First-principles data

With PBEsol, we obtain for a P-on-O substitution (P_O) in α-gallium(III) oxide (space group R-3c) (charge -1) a distance between P and its 2 nearest Ga neighbours of 2.15 angstrom, a P–Ga stretching force constant for the 2 nearest Ga neighbors of 15.4 eV/Å², a distance from P to each of its 3rd to 4th closest Ga neighbors of 2.22 angstrom and a spring constant for stretching between phosphorus and the 3rd to 4th closest gallium atoms of 11.8 eV/Å².